Simulation summary

- L21 Co<sub>2</sub>MnSb: DFT (PBE) volume per atom 13.6 Å^3/atom
- ordered Zn<sub>0.5</sub>Hg<sub>0.5</sub>S (P3m1, no. 156): Stillinger-Weber (force field) volume per atom 22.3 Å^3/atom